First-principles data

Formula	Symmetry	Case	Functional	Calculated Eg^dir [eV]
monoclinic ZnCd2Hg3S3Te3	#8	biaxial ε∥ = -0.5%, (001) plane	PBE0	0.791
tetragonal KNiPS4	#136	biaxial ε∥ = +2%, (001) plane	HSEsol	2.878
Bi2Al2As3Br3	-	isolated sheet	r²SCAN	1.315
cubic lead titanate	-	starting symmetry: Pmmm	r²SCAN	1.948